Relaxed structures from a DFT study of these cases:
- a Si vacancy with added 2 H near the interface of nitrided SiO2 on 4H-SiC(11-20)
- a Si vacancy near the interface of nitrided SiO2 on 4H-SiC(11-20)

They can include metastable forms and reference structures, such as a clean host or a free molecule. Learned potentials proposed many of the starting structures, and made any amorphous part.

A periodic cell (C68H6N12O60Si106, charge +1, net moment 1 μB), relaxed in r2SCAN:
252
Lattice="10.6618 0 0 0 10.0772 0 0.2082 1.0451 27.3764" pbc="T T T"
Si 2.639 0.17 0.584
C 2.73 2.13 0.556
Si 0.955 2.881 0.626
Si 8.022 0.401 0.714
Si 9.954 5.385 0.67
Si 6.202 7.816 0.698
C 6.307 9.69 0.693
Si 6.274 2.855 0.771
N 0.88 4.642 0.849
Si 4.593 5.287 0.766
Si 0.94 7.84 0.76
N 1.011 9.604 0.849
N 7.858 2.151 0.906
N 6.216 4.606 0.893
N 4.629 7.038 0.905
N 10.015 7.135 0.895
C 0.047 2.128 2.129
C 8.939 4.668 2.12
C 7.208 7.173 2.147
C 3.622 9.659 2.124
Si 0.078 0.24 2.159
Si 5.38 0.265 2.186
C 5.353 2.147 2.239
Si 3.586 2.746 2.192
Si 8.916 2.779 2.167
C 3.587 4.643 2.215
Si 1.823 5.273 2.194
Si 7.169 5.286 2.187
C 1.878 7.154 2.217
Si 3.649 7.754 2.197
Si 8.984 7.8 2.17
C 8.966 9.701 2.152
Si 2.723 0.22 3.698
Si 8.073 0.25 3.722
C 2.698 2.119 3.722
C 8.068 2.151 3.746
Si 0.92 2.754 3.715
C 0.939 4.645 3.745
Si 9.823 5.284 3.717
C 9.833 7.184 3.745
Si 0.961 7.794 3.745
Si 6.302 7.8 3.72
C 0.942 9.686 3.737
C 6.289 9.692 3.722
Si 6.273 2.77 3.754
C 6.289 4.662 3.754
Si 4.495 5.276 3.753
C 4.52 7.176 3.763
Si 0.063 0.242 5.273
Si 5.397 0.242 5.26
C 0.052 2.134 5.272
C 5.384 2.136 5.284
Si 3.598 2.754 5.269
Si 8.937 2.765 5.284
C 3.608 4.643 5.287
C 8.942 4.653 5.271
Si 1.825 5.274 5.28
Si 7.163 5.286 5.283
C 1.843 7.171 5.286
C 7.177 7.179 5.271
Si 3.623 7.799 5.282
Si 8.953 7.802 5.276
C 3.615 9.687 5.262
C 8.946 9.69 5.274
C 2.716 2.136 6.817
C 8.049 2.139 6.826
Si 0.935 2.76 6.815
Si 6.267 2.765 6.819
C 0.943 4.648 6.822
C 6.276 4.653 6.823
Si 4.494 5.28 6.824
Si 9.827 5.283 6.814
C 4.505 7.176 6.828
C 9.836 7.176 6.818
Si 0.954 7.799 6.816
Si 6.283 7.803 6.803
C 0.946 9.687 6.825
C 6.277 9.689 6.808
Si 2.723 10.32 6.806
Si 8.057 10.323 6.812
C 7.168 7.18 8.344
Si 5.387 10.325 8.34
C 5.378 2.14 8.351
C 10.711 2.136 8.357
Si 3.599 2.765 8.365
Si 8.93 2.761 8.369
C 8.938 4.649 8.357
C 3.608 4.652 8.363
Si 1.827 5.281 8.36
Si 7.159 5.287 8.359
C 1.844 7.175 8.351
Si 3.618 7.804 8.363
Si 8.948 7.801 8.351
C 3.608 9.693 8.357
C 8.941 9.689 8.36
Si 10.719 10.321 8.367
C 2.707 2.142 9.909
C 8.038 2.138 9.912
Si 0.926 2.758 9.905
Si 6.259 2.774 9.887
C 0.938 4.645 9.895
C 6.272 4.657 9.894
Si 4.492 5.288 9.905
Si 9.822 5.275 9.901
C 4.505 7.185 9.912
C 9.852 7.17 9.876
Si 0.958 7.799 9.885
Si 6.281 7.81 9.88
C 0.944 9.688 9.919
C 6.273 9.696 9.877
Si 2.718 10.325 9.903
Si 8.054 10.322 9.905
C 7.245 7.156 11.344
C 10.704 2.131 11.442
C 5.367 2.187 11.418
C 8.926 4.633 11.446
C 3.612 4.666 11.439
Si 1.822 5.275 11.435
Si 7.153 5.28 11.439
C 1.828 7.181 11.416
Si 8.99 7.802 11.411
C 8.946 9.689 11.445
Si 5.374 10.352 11.387
Si 8.919 2.743 11.467
Si 3.576 2.781 11.46
Si 3.611 7.813 11.455
C 3.599 9.71 11.452
Si 10.723 10.313 11.479
H 6.806 7.571 12.253
C 6.282 9.982 12.935
C 2.664 2.157 13.04
Si 0.89 2.727 13.016
Si 6.243 2.784 12.996
C 0.927 4.631 12.979
C 6.268 4.692 13.02
Si 4.467 5.307 13.014
Si 9.835 5.27 12.97
C 4.42 7.174 13.032
C 9.862 7.162 12.957
Si 0.983 7.794 12.986
Si 2.705 10.35 13.011
Si 8.095 10.286 13.029
C 8.023 2.137 13.051
H 5.439 7.545 13.115
C 0.951 9.681 13.078
N 10.587 2.002 14.328
N 5.211 2.199 14.291
N 3.474 4.641 14.318
N 1.96 7.119 14.27
Si 1.868 5.379 14.426
N 7.402 7.099 14.42
N 9.033 9.58 14.366
Si 5.327 10.511 14.414
Si 3.621 2.899 14.491
Si 7.263 5.343 14.493
Si 3.538 7.84 14.515
Si 8.987 7.821 14.484
C 3.638 9.71 14.496
Si 9.008 2.753 14.561
C 9.017 4.642 14.563
Si 10.621 10.334 14.582
H 3.124 10.081 15.395
O 6.344 10.12 15.591
O 0.93 5.114 15.746
H 8.425 2.243 15.819
O 6.457 4.914 15.82
O 9.74 7.115 15.771
Si 10 5.486 15.943
O 4.143 7.326 15.926
O 3.114 2.53 16.006
O 0.466 9.896 16.086
O 4.148 4.677 17.128
Si 5.729 5.042 17.245
Si 6.392 10.01 17.178
Si 3.323 3.32 17.431
O 9.533 5.042 17.422
Si 4.625 7.593 17.446
O 5.128 9.118 17.629
O 7.771 9.319 17.588
Si 0.541 9.967 17.728
O 6.414 1.409 17.78
O 5.838 6.566 17.755
O 0.394 1.442 18.121
O 1.892 3.583 18.102
O 6.398 3.995 18.266
O 1.962 9.426 18.273
O 4.215 2.492 18.508
O 3.426 7.323 18.489
O 10.079 9.139 18.565
Si 5.823 2.555 18.727
Si 0.94 2.653 19.026
Si 9.868 5.01 19.008
Si 8.526 9.269 19.013
O 0.427 6.036 19.323
Si 2.744 8.503 19.359
O 10.314 3.523 19.459
O 7.89 8.009 19.795
O 8.609 5.478 19.919
O 8.262 10.579 19.939
O 3.944 9.313 20.071
O 6.298 2.314 20.234
O 1.817 2.133 20.274
O 1.778 7.908 20.513
Si 0.657 6.78 20.75
Si 8.428 6.855 20.779
Si 7.208 1.191 20.969
O 9.896 7.391 21.241
Si 4.565 9.771 21.486
O 6.151 10.131 21.465
Si 2.355 1.82 21.75
O 3.753 1.034 21.855
O 1.042 5.7 21.9
O 7.458 6.621 22.039
O 8.062 1.948 22.122
O 1.18 0.956 22.47
O 4.302 8.573 22.541
O 2.641 3.16 22.619
O 9.69 4.102 22.64
O 7.008 4.207 22.939
Si 8.333 3.267 23.034
Si 0.187 5.141 23.162
Si 6.839 5.782 23.294
O 5.303 6.292 23.563
Si 4.946 7.87 23.84
O 10.182 6.353 23.971
O 6.399 8.524 24.052
Si 1.029 10.83 24.065
Si 2.317 3.381 24.188
O 1.205 4.533 24.252
O 10.142 10.703 24.438
O 1.917 9.574 24.521
O 8.595 2.78 24.567
O 7.689 5.973 24.672
O 1.656 2.045 24.819
O 8.894 8.25 25.048
O 7.566 10.517 25.021
O 3.607 3.735 25.08
Si 9.099 6.649 25.107
O 4.022 8.212 25.141
Si 8.903 1.325 25.186
Si 7.439 8.926 25.189
Si 2.861 9.163 25.761
Si 4.051 3.991 26.604
O 9.538 6.116 26.577
O 6.913 8.39 26.618
O 3.402 10.483 26.612
O 9.183 1.315 26.777
O 5.603 3.472 26.825
H 0.414 3.61 26.774
O 4.117 5.618 26.839
O 1.9 8.362 26.795
H 5.98 11.08 27.176

A periodic cell (C68H6N12O60Si106, charge +1, net moment 1 μB), relaxed in r2SCAN:
252
Lattice="10.6618 0 0 0 10.0772 0 0.2082 1.0451 27.3764" pbc="T T T"
Si 2.645 0.164 0.588
C 2.735 2.124 0.561
Si 0.96 2.876 0.631
Si 8.027 0.396 0.719
Si 9.959 5.38 0.675
Si 6.207 7.811 0.704
C 6.313 9.685 0.698
Si 6.279 2.85 0.777
Si 4.598 5.282 0.772
Si 0.944 7.834 0.767
N 7.863 2.146 0.912
N 0.885 4.637 0.855
N 6.222 4.601 0.899
N 4.634 7.033 0.909
N 10.019 7.13 0.901
N 1.016 9.598 0.854
C 0.052 2.123 2.134
C 8.944 4.664 2.127
C 3.627 9.655 2.129
Si 0.083 0.236 2.164
Si 5.384 0.261 2.19
C 5.358 2.143 2.245
Si 3.591 2.741 2.197
Si 8.921 2.774 2.173
C 3.592 4.638 2.22
Si 1.827 5.268 2.2
Si 7.174 5.281 2.194
C 1.882 7.149 2.223
C 7.213 7.168 2.153
Si 3.654 7.749 2.201
Si 8.988 7.795 2.176
C 8.97 9.696 2.157
Si 2.727 0.216 3.703
Si 8.078 0.246 3.728
C 2.703 2.114 3.727
Si 0.925 2.749 3.72
Si 9.828 5.279 3.725
Si 6.306 7.796 3.725
C 0.946 9.682 3.743
C 6.293 9.687 3.727
C 8.073 2.147 3.752
Si 6.278 2.765 3.76
C 0.943 4.641 3.75
C 6.294 4.658 3.761
Si 4.5 5.271 3.759
C 4.524 7.172 3.767
C 9.837 7.18 3.752
Si 0.965 7.79 3.75
Si 0.066 0.238 5.278
Si 5.401 0.239 5.264
C 0.056 2.13 5.277
C 5.388 2.133 5.289
Si 3.603 2.75 5.274
Si 8.941 2.761 5.291
C 3.611 4.639 5.292
C 8.946 4.649 5.278
Si 1.829 5.27 5.286
Si 7.168 5.282 5.292
C 1.846 7.167 5.292
C 7.18 7.175 5.277
Si 3.626 7.795 5.285
Si 8.957 7.798 5.283
C 3.619 9.683 5.266
C 8.95 9.686 5.281
C 2.719 2.132 6.821
C 8.053 2.136 6.833
Si 0.938 2.757 6.821
Si 6.271 2.762 6.826
C 0.946 4.644 6.827
C 6.28 4.65 6.831
Si 4.497 5.276 6.829
Si 9.829 5.28 6.823
C 4.507 7.172 6.83
C 9.838 7.173 6.828
Si 0.955 7.796 6.821
Si 6.283 7.801 6.805
C 0.949 9.684 6.831
C 6.28 9.686 6.812
Si 2.726 10.317 6.81
Si 8.06 10.32 6.819
C 7.168 7.177 8.348
Si 5.39 10.323 8.343
C 5.382 2.136 8.356
C 10.714 2.133 8.363
Si 3.602 2.762 8.369
Si 8.933 2.759 8.378
C 3.61 4.649 8.365
C 8.94 4.647 8.366
Si 1.828 5.278 8.366
Si 7.161 5.284 8.371
C 1.842 7.172 8.357
Si 3.617 7.8 8.362
Si 8.949 7.798 8.363
C 3.611 9.689 8.36
C 8.944 9.686 8.367
Si 10.722 10.318 8.373
C 2.711 2.138 9.913
C 8.043 2.135 9.921
Si 0.929 2.756 9.911
Si 6.262 2.768 9.896
C 0.94 4.643 9.9
C 6.273 4.648 9.903
Si 4.496 5.282 9.907
Si 9.821 5.276 9.914
C 4.505 7.18 9.907
C 9.847 7.171 9.896
Si 0.959 7.797 9.894
Si 6.272 7.816 9.886
C 0.948 9.685 9.925
C 6.276 9.696 9.88
Si 2.722 10.322 9.907
Si 8.059 10.318 9.913
C 7.286 7.111 11.263
C 10.711 2.128 11.448
C 5.371 2.179 11.426
C 3.616 4.659 11.438
Si 1.829 5.273 11.438
C 1.839 7.178 11.417
Si 3.616 7.806 11.446
Si 5.381 10.348 11.393
Si 8.924 2.741 11.478
Si 3.582 2.776 11.463
C 8.934 4.63 11.459
Si 7.153 5.269 11.457
Si 8.986 7.81 11.455
C 3.604 9.704 11.453
C 8.951 9.693 11.455
Si 10.729 10.31 11.487
H 5.518 7.504 12.944
C 6.292 9.96 12.933
C 2.672 2.154 13.044
Si 0.897 2.727 13.022
Si 6.251 2.778 13.003
C 0.937 4.63 12.982
C 6.276 4.681 13.036
Si 4.483 5.296 13.005
Si 9.847 5.279 12.977
C 4.477 7.167 12.999
C 9.889 7.165 12.976
Si 1 7.788 12.989
Si 2.709 10.346 13.011
Si 8.1 10.283 13.035
C 8.03 2.135 13.06
C 0.957 9.678 13.085
N 10.589 2.006 14.334
N 5.223 2.182 14.3
N 3.496 4.633 14.315
N 2.013 7.108 14.255
Si 1.893 5.371 14.424
N 9.034 9.575 14.376
Si 5.334 10.499 14.407
Si 3.635 2.891 14.493
Si 7.261 5.349 14.522
N 7.448 7.081 14.522
Si 3.588 7.835 14.487
Si 9.013 7.811 14.502
C 3.648 9.702 14.488
Si 9.011 2.767 14.565
C 9.024 4.667 14.57
Si 10.622 10.334 14.586
H 6.667 7.632 14.854
H 3.132 10.054 15.393
O 6.336 10.048 15.584
O 0.962 5.096 15.745
H 8.43 2.262 15.826
O 6.427 4.842 15.812
O 9.845 7.126 15.756
Si 10.037 5.498 15.943
O 4.237 7.332 15.889
O 3.118 2.525 16.005
O 0.475 9.898 16.089
O 4.138 4.671 17.147
Si 5.726 5.014 17.244
Si 6.402 9.996 17.178
Si 3.317 3.309 17.434
O 9.549 5.05 17.417
Si 4.649 7.578 17.439
O 7.789 9.323 17.586
O 6.407 1.407 17.746
O 5.853 6.541 17.747
O 5.152 9.097 17.653
Si 0.548 9.958 17.73
O 0.386 1.428 18.133
O 1.886 3.567 18.103
O 6.392 3.979 18.279
O 1.974 9.427 18.277
O 3.421 7.312 18.447
O 4.21 2.473 18.506
O 10.092 9.119 18.567
Si 5.818 2.535 18.721
Si 0.933 2.642 19.031
Si 9.872 5.003 19.004
Si 8.54 9.259 19.014
O 0.438 6.019 19.325
Si 2.755 8.484 19.346
O 10.305 3.514 19.455
O 7.896 8 19.792
O 8.613 5.472 19.915
O 8.273 10.567 19.942
O 3.965 9.268 20.068
O 6.294 2.278 20.224
O 1.808 2.131 20.283
O 1.792 7.887 20.502
Si 0.666 6.766 20.749
Si 8.435 6.847 20.777
Si 7.212 1.171 20.969
O 9.905 7.382 21.237
Si 4.573 9.748 21.482
O 6.16 10.108 21.469
O 3.756 1.013 21.829
Si 2.361 1.806 21.75
O 1.049 5.689 21.903
O 7.467 6.614 22.04
O 8.061 1.94 22.119
O 1.189 0.943 22.477
O 4.305 8.563 22.55
O 2.66 3.139 22.625
O 9.694 4.092 22.638
O 7.014 4.199 22.938
Si 8.337 3.257 23.032
Si 0.192 5.129 23.162
Si 6.847 5.775 23.295
O 5.311 6.284 23.566
Si 4.951 7.861 23.846
O 10.19 6.339 23.976
O 6.404 8.514 24.058
Si 1.038 10.819 24.071
Si 2.327 3.367 24.191
O 1.212 4.516 24.249
O 10.15 10.695 24.445
O 1.924 9.562 24.528
O 8.599 2.77 24.564
O 7.697 5.963 24.674
O 1.667 2.033 24.826
O 7.574 10.507 25.025
O 3.614 3.729 25.086
Si 9.106 6.639 25.111
O 4.029 8.201 25.15
O 8.901 8.24 25.05
Si 8.91 1.318 25.189
Si 7.446 8.917 25.194
Si 2.868 9.153 25.769
Si 4.057 3.985 26.61
O 9.543 6.109 26.583
O 6.922 8.384 26.625
O 3.408 10.475 26.618
O 9.187 1.313 26.781
O 5.609 3.467 26.831
H 0.42 3.604 26.779
O 4.122 5.613 26.845
O 1.906 8.354 26.802
H 5.985 11.074 27.18

A periodic cell (C68H6N12O60Si106, charge +2), relaxed in r2SCAN:
252
Lattice="10.6618 0 0 0 10.0772 0 0.2082 1.0451 27.3764" pbc="T T T"
Si 2.629 0.171 0.573
C 2.716 2.132 0.552
Si 0.94 2.88 0.615
Si 8.012 0.403 0.705
Si 9.94 5.39 0.659
Si 6.192 7.82 0.689
C 6.296 9.694 0.691
Si 6.26 2.859 0.762
Si 4.579 5.292 0.758
Si 0.93 7.842 0.751
N 1.002 9.604 0.85
N 7.842 2.154 0.906
N 0.864 4.642 0.851
N 6.201 4.609 0.893
N 4.619 7.041 0.904
N 10.005 7.138 0.894
C 0.033 2.13 2.127
C 8.928 4.671 2.118
C 7.197 7.176 2.145
C 3.61 9.662 2.123
Si 0.068 0.241 2.155
Si 5.369 0.268 2.181
C 5.34 2.15 2.238
Si 3.57 2.746 2.181
Si 8.902 2.782 2.16
C 3.575 4.644 2.213
Si 1.81 5.277 2.188
Si 7.156 5.291 2.181
C 1.866 7.156 2.216
Si 3.638 7.757 2.191
Si 8.974 7.804 2.163
C 8.954 9.704 2.151
Si 2.715 0.221 3.696
Si 8.065 0.252 3.719
C 2.688 2.12 3.721
C 8.056 2.154 3.745
Si 0.906 2.754 3.707
Si 6.259 2.771 3.749
C 0.928 4.645 3.745
Si 4.482 5.278 3.748
Si 9.81 5.287 3.71
C 9.823 7.185 3.743
Si 0.952 7.796 3.742
Si 6.294 7.803 3.715
C 0.932 9.688 3.737
C 6.279 9.694 3.72
C 6.279 4.664 3.752
C 4.511 7.177 3.761
Si 0.057 0.241 5.274
Si 5.39 0.243 5.26
C 0.044 2.135 5.272
C 5.374 2.137 5.284
Si 3.587 2.754 5.264
Si 8.927 2.766 5.278
C 3.599 4.643 5.287
C 8.935 4.653 5.27
Si 1.815 5.275 5.277
Si 7.153 5.289 5.278
C 1.835 7.171 5.285
C 7.168 7.18 5.268
Si 3.616 7.8 5.281
Si 8.947 7.805 5.274
C 3.607 9.688 5.261
C 8.938 9.691 5.274
C 2.711 2.135 6.819
C 8.043 2.138 6.826
Si 0.928 2.76 6.811
Si 6.26 2.765 6.814
C 0.937 4.646 6.824
C 6.272 4.652 6.822
Si 4.486 5.28 6.821
Si 9.819 5.283 6.811
C 4.5 7.175 6.827
C 9.83 7.174 6.816
Si 0.949 7.8 6.818
Si 6.279 7.804 6.802
C 0.941 9.686 6.826
C 6.273 9.689 6.807
Si 2.719 10.319 6.809
Si 8.054 10.322 6.813
C 7.162 7.178 8.341
Si 5.386 10.325 8.338
C 5.376 2.139 8.352
C 10.709 2.133 8.36
Si 3.594 2.766 8.363
Si 8.928 2.759 8.362
C 8.935 4.646 8.359
C 3.605 4.652 8.363
Si 1.823 5.279 8.36
Si 7.154 5.286 8.355
C 1.842 7.173 8.351
Si 3.617 7.804 8.365
Si 8.946 7.797 8.353
C 3.608 9.693 8.358
C 8.941 9.685 8.361
Si 10.72 10.318 8.371
C 2.706 2.141 9.915
C 8.036 2.131 9.909
Si 0.922 2.756 9.905
Si 6.262 2.776 9.879
C 0.938 4.642 9.899
C 6.272 4.655 9.896
Si 4.489 5.287 9.904
Si 9.82 5.267 9.902
C 4.502 7.184 9.913
C 9.855 7.163 9.873
Si 0.961 7.796 9.89
Si 6.284 7.807 9.882
C 0.95 9.685 9.922
C 6.276 9.695 9.877
Si 2.721 10.326 9.905
Si 8.06 10.318 9.905
C 7.25 7.156 11.332
C 10.702 2.126 11.448
C 5.367 2.202 11.428
C 3.615 4.669 11.441
Si 1.82 5.272 11.44
Si 7.151 5.281 11.445
C 1.834 7.178 11.419
Si 8.999 7.788 11.418
C 8.96 9.681 11.444
Si 5.373 10.366 11.364
Si 8.916 2.733 11.456
Si 3.563 2.786 11.467
C 8.923 4.622 11.454
Si 3.624 7.813 11.466
C 3.609 9.712 11.462
Si 10.738 10.309 11.485
H 6.853 7.534 12.275
C 6.322 10.117 12.931
C 2.663 2.162 13.049
Si 0.883 2.731 13.025
Si 6.229 2.818 13.007
C 0.931 4.633 12.983
C 6.269 4.702 13.021
Si 4.473 5.311 13.018
Si 9.831 5.265 12.98
C 4.439 7.181 13.034
C 9.879 7.155 12.952
Si 0.992 7.8 13.007
Si 8.155 10.254 13.038
Si 2.716 10.359 13.024
C 7.995 2.12 13.057
H 5.468 7.528 13.129
C 0.964 9.683 13.085
N 10.573 1.999 14.33
N 5.207 2.225 14.304
N 3.477 4.65 14.316
N 1.981 7.122 14.27
Si 1.875 5.381 14.434
N 7.425 7.109 14.4
N 9.057 9.567 14.372
Si 3.61 2.917 14.506
Si 7.255 5.412 14.502
Si 3.562 7.839 14.526
Si 8.954 7.795 14.524
C 3.664 9.716 14.497
Si 5.337 10.556 14.455
Si 9.001 2.755 14.598
C 9.015 4.645 14.565
Si 10.638 10.331 14.602
H 3.161 10.083 15.405
O 6.378 10.131 15.586
O 0.947 5.097 15.747
H 8.414 2.229 15.844
O 6.443 4.878 15.796
O 9.812 7.112 15.757
O 4.16 7.322 15.927
O 3.107 2.533 16.011
Si 10.018 5.484 15.952
O 0.489 9.894 16.092
O 4.154 4.673 17.127
Si 5.742 5.027 17.233
Si 6.421 10.003 17.182
Si 3.326 3.324 17.445
O 9.539 5.037 17.422
Si 4.652 7.581 17.45
O 5.156 9.107 17.612
O 7.807 9.325 17.58
O 5.862 6.551 17.742
Si 0.562 9.964 17.742
O 6.42 1.404 17.773
O 0.408 1.442 18.114
O 1.895 3.587 18.109
O 6.409 3.982 18.256
O 1.986 9.422 18.269
O 4.223 2.485 18.507
O 3.449 7.318 18.487
O 10.101 9.134 18.574
Si 5.832 2.549 18.728
Si 0.942 2.652 19.03
Si 9.87 5.006 19.014
Si 8.546 9.267 19.018
O 0.432 6.029 19.322
Si 2.763 8.495 19.36
O 10.312 3.516 19.458
O 7.898 8.006 19.786
O 8.609 5.475 19.919
O 8.272 10.576 19.94
O 3.964 9.306 20.066
O 6.306 2.306 20.232
O 1.819 2.125 20.272
O 1.788 7.902 20.506
Si 0.664 6.778 20.748
Si 8.432 6.854 20.776
Si 7.216 1.186 20.972
O 9.901 7.39 21.236
Si 4.573 9.77 21.485
O 6.16 10.127 21.47
Si 2.357 1.813 21.747
O 3.757 1.03 21.849
O 1.047 5.7 21.901
O 7.459 6.624 22.036
O 8.068 1.945 22.124
O 1.181 0.95 22.468
O 4.299 8.575 22.541
O 2.638 3.155 22.615
O 9.689 4.106 22.638
O 7.007 4.206 22.934
Si 8.333 3.268 23.03
Si 0.187 5.142 23.159
Si 6.836 5.781 23.285
O 5.302 6.291 23.56
Si 4.943 7.868 23.835
O 10.185 6.355 23.972
O 6.394 8.525 24.052
Si 1.025 10.827 24.06
Si 2.309 3.376 24.179
O 1.2 4.528 24.253
O 10.139 10.702 24.44
O 1.908 9.568 24.522
O 8.592 2.784 24.566
O 7.685 5.973 24.667
O 1.656 2.04 24.819
O 7.562 10.519 25.031
O 3.6 3.734 25.075
Si 9.093 6.649 25.097
O 4.021 8.207 25.143
O 8.891 8.251 25.052
Si 8.9 1.329 25.18
Si 7.436 8.927 25.184
Si 2.857 9.157 25.753
Si 4.039 3.994 26.593
O 9.525 6.115 26.575
O 6.909 8.39 26.618
O 3.395 10.479 26.613
O 9.179 1.324 26.777
O 5.589 3.474 26.823
H 0.394 3.612 26.767
O 4.099 5.62 26.839
O 1.898 8.358 26.796
H 5.972 11.081 27.169
